Computed values

Compound & Space group & Case & Theory & Remark & Result \\
\hline
In₂PtSc₃ & P4/mmm & - & HSE & - & ΔHf -0.81 eV per atom \\
MoNbTiZn & P4mm & -1% uniaxial strain along [001] & r²SCAN & - & mean lateral strain ε_lat 0.276 % \\
Al₃Cu₂Ni & Imma & - & BEEF-vdW & - & volume per atom 15.1 Å³ per atom \\
Cr₃Ge₂Sn & P6/mmm & - & r²SCAN & - & density of states N(E) averaged over approximately EF ± 0.2 eV 0.806 states/eV per atom \\
Au2CrO2 & P-3m1 & +1% biaxial strain in the (0001) plane & r2SCAN+rVV10 & - & spin polarization near the Fermi level 85.14 %; largest atomic spin magnetic moment 2.424 μB; strain energy 2.318 meV/atom; avg. in-plane stress (+ = tension) 2.892 GPa \\
HfN₄RuZr₂ & I4/mmm & - & PET-OMat-S (machine-learned potential) & without LO-TO splitting & highest optical phonon frequency at Γ 587 cm-1 \\
Cs2Ag2ZrS4 & C222 & - & r²SCAN & - & hole effective mass (harmonic mean over directions) 0.922 mₑ; maximum zone-centre vibrational frequency of the computational cell 367.1 cm-1 \\
BaCaGe₂Rh₂ & P4mm & - & HSE & - & calculated band gap 0.00 eV \\
Ba2AlTaO6 & Fm-3m & - & GW (G0W0@HSE06) & - & calculated smallest valence-to-conduction band gap at the same k-point 5.858 eV \\
Al₆PSb₅ & P3m1 & - & r2SCAN+SOC & doubtful: it includes the strain energy of another functional's geometry & ΔHf -0.29 eV per atom \\
Sb₂SnTe₄ & R3̄m & -1% uniaxial strain along [1-100] & rVV10 & - & lowest q = 0 optical phonon frequency ν_opt (minus sign if imaginary) 32.86 cm-1 \\
CdKO₂Rb & I4mm & - & AK13 & - & mean high-frequency relative permittivity 2.750; isotropically averaged refractive index n(λ → ∞) 1.658; ne − no 0.157 \\
GaScY & P4/nmm & - & HSE & - & ΔHf -0.55 eV per atom \\
CHfSnZr & P3̄m1 & - & GGA-PBEsol & without LO-TO splitting & highest optical phonon frequency at Γ 591 cm-1 \\
NaTlS2 & P-6m2 & - & TPSSh & - & calculated band gap 1.71 eV \\
AlKSeTe & I2₁2₁2₁ & - & r²SCAN & - & ρ_calc 3.461 g/cm^3; mean nearest-neighbor separation 2.688 Å; unit cell dimension a 7.302 Å; b-axis length 7.627 Å; lattice constant c 9.394 Å; average distance from the K site to its 4 nearest neighbors 3.378 Å \\
AlMgPt₂ & P4/mmm & - & BEEF-vdW & - & ΔHf -0.91 eV per atom \\
AgNCO & P21/m & -1.5% uniaxial strain along [100] & HSE06+D3 & - & lowest q = 0 optical phonon frequency ν_opt (minus sign if imaginary) 39.28 cm-1 \\
Cu₂MnSe₄Si & Fmm2 & - & PBEsol+DMFT & - & maximum dynamically screened moment of a d shell in the paramagnetic state 4.770 μB; largest instantaneous d-electron local moment 4.795 μB \\
TiRu5Al4 & P4/mmm & - & PET-MAD-S 1.6 (machine-learned potential) & - & ΔHf -0.75 eV per atom \\
Cu₂In₅Sr & C2/m & - & mBEEF & - & density of states N(E) averaged over approximately EF ± 0.2 eV 0.289 states/eV per atom \\
CGe₂Pt₃Ti₃ & I4̄m2 & - & WC & - & volume per atom 16.3 Å³ per atom \\
AcK₂LuSe₄ & P2/m & - & r²SCAN & - & ΔHf -2.01 eV per atom \\
RbNa2AgSO & Pmn21 & - & r2SCAN+D3(BJ) & doubtful: it includes the strain energy of another functional's geometry & ΔHf -1.06 eV per atom \\
Ti3InN & Pm-3m & - & r²SCAN & without LO-TO splitting & highest optical phonon frequency at Γ 579 cm-1 \\
AuGaSc₂ & Fm3̄m & - & r2SCAN-L & - & volume per atom 19.3 Å³ per atom \\
In2Al2PBi3 & P3m1 & - & SOGGA & - & modulus of rigidity (Hill average) 18.54 GPa; polycrystalline Young's modulus (Hill) 49.00 GPa; C11 70.92 GPa; C12 36.24 GPa; C13 26.73 GPa; C33 90.81 GPa \\
V2CGe & R-3m & - & optB86b-vdW & - & density of states N(E) averaged over approximately EF ± 0.2 eV 0.962 states/eV per atom; ⟨vF⟩ 3.190 10⁵ m/s \\
AlBNP & Pmm2 & - & GGA-PBEsol & without LO-TO splitting & highest optical phonon frequency at Γ 802 cm-1 \\
InRhF6 & R-3 & - & N12 & doubtful & hole effective mass (harmonic mean over directions) 6.657 mₑ \\
AuCaLaPd & Amm2 & - & HSE & - & density of states N(E) averaged over approximately EF ± 0.2 eV 0.522 states/eV per atom; ⟨vF⟩ 4.847 10⁵ m/s \\
La₃PSSe & C2 & - & BEEF-vdW & - & density of states N(E) averaged over approximately EF ± 0.4 eV 0.555 states/eV per atom \\